When iron incorporated on the lanthanum sublattice in SrLaAgSe2S in Cmcm, no. 63 (at the allowed chemical potentials that minimize its formation energy) is calculated with r2SCAN+rVV10 with HSE06 band edges, the ΔHf (EF = E_VBM + Eg/2) is 1.35 eV.